r²SCAN run on Bi2O2(TeO3) (Cm) finished: magnetic moment = 0.00 μB/atom